DFT results

Crystal  Symmetry  Case  Method  Calculated direct gap Eg,dir [eV]
CdZnSeTe  R3m  (11-20) surface, 4.3 Å film  optB88-vdW  2.069